Computed values

P63/mmc Sc2O2S(0001) on P-3m1 La2O3(0001) was studied in r2SCAN+rVV10 with HSE06 band edges, where its valence band discontinuity ΔE_v (positive if higher in the film) equals 1.27 eV and its conduction band discontinuity ΔE_c (positive if higher in the film) equals -0.766 eV. Within r2SCAN+rVV10 with HSE06 band edges, lead titanate (100) [P4mm] on top of ScPtSb(100) [F-43m] is found to have a valence band discontinuity ΔE_v (positive if higher in the film) of -2.89 eV and a conduction band discontinuity ΔE_c (positive if higher in the film) of -0.809 eV. Within r2SCAN+rVV10 with HSE06 band edges, RbO(011) [Immm] on top of V2MoO8(010) [Cmm2], coincidence cell 3 is found to have a valence band discontinuity ΔE_v (positive if higher in the film) of 1.03 eV and a conduction band discontinuity ΔE_c (positive if higher in the film) of 2.58 eV. Within r2SCAN+rVV10 with HSE06 band edges, P-3c1 Mg4Ta2O9(0001) on R-3m Sb2Te3(0001) is found to have a valence band discontinuity ΔE_v (positive if higher in the film) of -0.882 eV and a conduction band discontinuity ΔE_c (positive if higher in the film) of 4.79 eV. GST(0001) [P-3m1] on top of Cu3AsS4(010) [Pmn2_1] was studied in r2SCAN+rVV10 with HSE06 band edges, where its valence band discontinuity ΔE_v (positive if higher in the film) equals 0.783 eV and its conduction band discontinuity ΔE_c (positive if higher in the film) equals 0.146 eV. silica(001) [I-42d] on top of gallium phosphide (100) [F-43m] was studied in r2SCAN+rVV10 with HSE06 band edges, where its valence band discontinuity ΔE_v (positive if higher in the film) equals -3.54 eV and its conduction band discontinuity ΔE_c (positive if higher in the film) equals 2.08 eV. Within r2SCAN+rVV10 with HSE06 band edges, R-3m YOF(0001) on R-3m NaYS2(10-11), fit 3 is found to have a valence band discontinuity ΔE_v (positive if higher in the film) of -2.44 eV and a conduction band discontinuity ΔE_c (positive if higher in the film) of 1.04 eV. Within r2SCAN+rVV10 with HSE06 band edges, magnesium phosphide (110) [Ia-3] on top of aluminum arsenide (110) [F-43m] is found to have a valence band discontinuity ΔE_v (positive if higher in the film) of -0.859 eV and a conduction band discontinuity ΔE_c (positive if higher in the film) of -0.608 eV. TbNiSb(110) [F-43m] on top of NaMgAs(001) [P4/nmm], coincidence cell 2 was studied in r2SCAN+rVV10 with HSE06 band edges (remark: 4f levels left out), where its valence band discontinuity ΔE_v (positive if higher in the film) equals 0.760 eV and its conduction band discontinuity ΔE_c (positive if higher in the film) equals -0.548 eV. Within r2SCAN+rVV10 with HSE06 band edges, F-43m SiC(110) on F-43m AlSb(110) is found to have a valence band discontinuity ΔE_v (positive if higher in the film) of -0.937 eV and a conduction band discontinuity ΔE_c (positive if higher in the film) of -0.268 eV. Within r2SCAN+rVV10 with HSE06 band edges, magnesium tungstate (010) [P2/c] on top of CdZnTe2(100) [P-4m2] [zincblende (110)] is found to have a valence band discontinuity ΔE_v (positive if higher in the film) of -2.62 eV and a conduction band discontinuity ΔE_c (positive if higher in the film) of 0.665 eV. magnesium titanate (01-12) [R-3] on top of OsAs2(010) [Pnnm] was studied in r2SCAN+rVV10 with HSE06 band edges, where its valence band discontinuity ΔE_v (positive if higher in the film) equals -2.74 eV and its conduction band discontinuity ΔE_c (positive if higher in the film) equals 1.27 eV.